DFT results

Crystal	Case	Method	Remark	Energy to release F to an interstitial site 5.5 Å into amorphous Al2O3, Fermi level at the VBM of amorphous HfO2 [eV]	F dissociation energy to interstitial F 5.5 Å into a-Al2O3, EF at mid-gap of a-HfO2 [eV]
an O vacancy with added F near the interface of amorphous HfO2 on amorphous Al2O3	1.9 Å into the amorphous Al2O3 from interface 1	HSE	one site in one model; a lower structure may be missing; not checked against measurements	2.22	2.22